DFT results

DFT (r2SCAN) gives La<sub>2</sub>BaSi<sub>28</sub>N<sub>40</sub> [P1] a modulus of elasticity of 257 GPa.
DFT (r2SCAN) predicts that Be<sub>4</sub>SrO<sub>5</sub> [C2] has a modulus of elasticity of 220 GPa.
DFT (r2SCAN) predicts that CuZn14Ga3Al6TaV7N32 [P1] has a modulus of elasticity of 207 GPa.
DFT (r2SCAN) gives Ti<sub>9</sub>N<sub>7</sub> [C2/m] a modulus of elasticity of 349 GPa.